DFT results

a-HfO₂ with an OH site density of 6.7 sites/nm², tetrakis(dimethylamido)hafnium adsorbed on a full inhibitor layer of phenylphosphonic acid (bound by PhPO3H2 + OH* → PC6H5O3* + H* + H2O; 3.3 per nm²), less one molecule per cell,, 1.19 nm² of surface per supercell
functional: transition-state theory on HSE06-D3(BJ)//r2SCAN+rVV10
remark: not checked against measurements; one patch of a glass that a learned potential made; with estimated vibrations
Arrhenius activation energy of molecular desorption at 250 °C: 0.89 eV
base-10 logarithm of the rate constant for desorption of the intact molecule in s⁻¹ at 150 °C: 8.4
base-10 logarithm of the rate constant for desorption of the intact molecule in s⁻¹ at 250 °C: 10.5
base-10 logarithm of the rate constant for desorption of the intact molecule in s⁻¹ at 350 °C: 11.8

amorphous SiO2 with 4.1 OH per nm², tris(methylcyclopentadienyl)yttrium adsorbed, 1.45 nm² cell, gas at 10 Pa
functional: transition-state theory on HSE06-D3(BJ)//r2SCAN+rVV10
remark: not checked against measurements; one patch of a glass that a learned potential made; the slab has a lower form
log10 of the equilibrium fractional coverage by the intact molecule at 250 °C, ignoring reactions: -2.8

clean (100)-oriented TiN surface, reaction CCTBA → Co2(CO)5(C6H10)* + CO* (CCTBA = dicobalt hexacarbonyl tert-butylacetylene) at a full inhibitor layer of aniline (bound by aniline → C6H6N* + ½ H2; 4.5 per nm²), less one molecule per cell,, 1.78 nm² slab cell, gas phase at 10 Pa
functional: transition-state theory on r2SCAN+rVV10
remark: not checked against measurements; the product can fall back, so it assumes a further step that takes 1 s; with estimated vibrations
log10 of the site-normalized net reaction rate in s⁻¹ at 150 °C, with competing channels neglected: -21.1
log10 of the site-normalized net reaction rate in s⁻¹ at 250 °C, with competing channels neglected: -20.0
log10 of the site-normalized net reaction rate in s⁻¹ at 350 °C, with competing channels neglected: -19.2